## K2NbBiO6 (space group Fm-3m, no. 225)
GGA-PBEsol results
Hill shear modulus: 97.70 GPa
Young's modulus (Voigt–Reuss–Hill average): 240.2 GPa
C11: 337.1 GPa
C12: 53.12 GPa
C44: 75.77 GPa

## Hf2SiN4 (space group P-3m1, no. 164)
SevenNet-0 (machine-learned potential) results
remark: without LO-TO splitting
maximum zone-center phonon frequency (no LO-TO splitting): 1083 cm⁻¹

## Mg2Pd3As (space group R-3m, no. 166)
SevenNet-0 (machine-learned potential) results
C44: 22.86 GPa
polycrystalline Poisson's ratio ν (Hill average): 0.381
polycrystalline P-wave velocity: 4.410 km s⁻¹
transverse acoustic velocity vT in polycrystalline form: 1.932 km s⁻¹
Debye temperature from elastic wave velocities: 251.2 K

## Sr2FeO2F2 (space group I4/mmm, no. 139)
r²SCAN results
atomic volume: 14.7 Å^3/atom